First-principles data

Formula & System & Method & Remark & Result \\
\hline
amorphous gallium zinc oxide with an atomic Ga:Zn ratio of 1:1 & O atom (neighbours Ga at 1.91 Å (which has 5 O), Zn at 2.01 Å (5 O), Zn at 2.06 Å (4 O), Zn at 2.07 Å (4 O); 2.72 Å from the defect) at an O vacancy (charge 0; the missing O was bonded to 2 Ga and 1 Zn; nearest metals Ga at 1.5 Å, Ga at 1.6 Å, Zn at 2.3 Å, Zn at 3.3 Å and Ga at 3.6 Å) & HSE06 ΔSCF on r2SCAN geometries & not checked against measurements; a learned potential made the glass & core-level O 1s binding-energy shift (relative to its element's mean in the defect-free film) -0.47 eV \\
hydroxylated monoclinic HfO2(001), with 7.6 bridging OH per nm² & O atom (bonded to H and C, and to Hf of the surface; donating an H bond to O) of intact adsorbed MeOH, coverage 0.95 per nm² & r2SCAN ΔSCF on r2SCAN+rVV10 geometries & not checked against measurements & core-level O 1s binding-energy shift (relative to O bonded to H and C in gaseous MeOH) -0.34 eV; initial-state part of the O 1s shift (relative to O bonded to H and C in gaseous MeOH) 1.73 eV; final-state (screening) part of the O 1s shift (relative to O bonded to H and C in gaseous MeOH) -2.07 eV \\
amorphous multicomponent oxide with In, Ga and Zn cations in a mole ratio of 1:2:1 & O atom (neighbours Ga at 1.80 Å (which has 4 O), Ga at 1.85 Å (4 O), Zn at 2.11 Å (4 O); 2.68 Å from the defect) at an O vacancy holding one H (charge -1; as H on metal; the missing O was bonded to 2 Ga and 1 Zn; nearest metals Ga at 1.4 Å, Ga at 2.1 Å, Zn at 2.6 Å, Ga at 2.9 Å and Ga at 3.1 Å) & LAK ΔSCF on r2SCAN geometries & not checked against measurements; a learned potential made the glass; it may ionize in a larger cell; metals trap two of the electrons, and in HSE06 such forms are almost never as stable as charge +1; without the cell's charged background, about 0.2 eV higher per unit of positive charge & core-level O 1s binding-energy shift (relative to its element's mean in the defect-free film) -0.37 eV \\